InBaLiSb₂ (space group I4̄m2, tetragonal)
functional: r2SCAN+rVV10 shifted to the HSE06 gap
refractive index at long wavelengths: 3.80
electronic permittivity: 14.5
refractive index at 589 nm: 4.03
birefringence at long wavelengths: 0.622
birefringence at 589 nm: 0.747
onset of direct absorption at 1 per μm: 0.67 eV

Ra₂CmTaO₆ (space group Fm3̄m, cubic)
functional: r2SCAN shifted to the HSE06 gap
refractive index at long wavelengths: 2.06
electronic permittivity: 4.23
refractive index at 589 nm: 2.10
Abbe number: 33
onset of direct absorption at 1 per μm: 4.11 eV
calculated onset above band gap: 0.02 eV

U₃Rb₄O₁₀ (space group Cmmm, orthorhombic)
functional: r2SCAN+U shifted to the HSE06 gap
refractive index at long wavelengths: 1.96
electronic permittivity: 3.85
refractive index at 589 nm: 2.01
birefringence at long wavelengths: 0.021
birefringence at 589 nm: 0.016
Abbe number: 26

HoCrO4 (space group I4122)
functional: r2SCAN+U shifted to the HSE06 gap
refractive index at long wavelengths: 2.16
electronic permittivity: 4.68
refractive index at 589 nm: 2.52
birefringence at long wavelengths: 0.177
birefringence at 589 nm: 0.146
onset of direct absorption at 1 per μm: 2.33 eV

Hg₂NaO₂I (space group P6₂22, hexagonal)
functional: r2SCAN shifted to the HSE06 gap
refractive index at long wavelengths: 2.20
electronic permittivity: 4.82
refractive index at 589 nm: 2.31
birefringence at long wavelengths: 0.205
birefringence at 589 nm: 0.246
onset of direct absorption at 1 per μm: 3.41 eV

GdAt₃ (space group R3̄, rhombohedral)
functional: r2SCAN+rVV10 shifted to the HSE06 gap
refractive index at long wavelengths: 2.17
electronic permittivity: 4.70
refractive index at 589 nm: 2.27
birefringence at long wavelengths: 0.021
birefringence at 589 nm: 0.029
Abbe number: 16

CrCu₂BaS₄ (space group I222, orthorhombic)
functional: r2SCAN shifted to the HSE06 gap
refractive index at long wavelengths: 2.78
electronic permittivity: 7.74
refractive index at 589 nm: 2.85
birefringence at long wavelengths: 0.175
birefringence at 589 nm: 1.139
onset of direct absorption at 1 per μm: 1.31 eV

Mn₂K₃Cl₂F₅ (space group I4/mmm, tetragonal)
functional: r2SCAN+U shifted to the HSE06 gap
refractive index at long wavelengths: 1.55
electronic permittivity: 2.40
refractive index at 589 nm: 1.56
birefringence at long wavelengths: 0.028
birefringence at 589 nm: 0.030
Abbe number: 61